First-principles data

We ran r2SCAN on Co2Pt2GeSi3 in Pm, #6 and found that its average of the 10 shortest interatomic distances from the Co site is 2.529 Å.

When Co2Zr2TiHfSi6 in Cm, #8 is calculated with PBEsol, the average of the 10 shortest interatomic distances from the Co site is 2.658 Å.